First-principles data

crystal & space group & system & theory & remark & average electron effective mass [m_e] \\
\hline
Cs2 Mn1 O4 Rb1 & Imm2 & - & PBEsol & doubtful & 2.31 \\
Cl2 O2 W1 & Cc & 2D sheet, thickness of 2 layers & rVV10 & - & 0.52 \\
Cl2 F2 La2 Se1 & R$\bar{3}$m & 2D sheet, thickness of 2 layers & r²SCAN+rVV10 & - & 0.72 \\
S2 Sc2 Se1 & Immm & - & HSE12s & - & 0.44 \\
Cd3O2S & Cc & - & r2SCAN & - & 0.08 \\
Cu2 In1 S6 Sn2 Y1 & C2 & - & SOGGA11 & - & 0.46 \\
Al1 B7 Sb8 & Imm2 & - & HSE06 & - & 0.23 \\
Br2 Pb3 S2 & C2/m & - & MS-PBEl & - & 0.33 \\
Al6P5As & C2 & - & r²SCAN+D3(BJ)-ATM & - & 0.31 \\
Zr2Pt2GaSb & I-42d & - & r2SCAN & doubtful & 0.97 \\
O2 S2 Sb4 Se1 Te1 & Cm & - & rev-vdW-DF2 & - & 0.26 \\
ZnTe & R-3m & sheet, 3 layers & rVV10 & - & 0.07 \\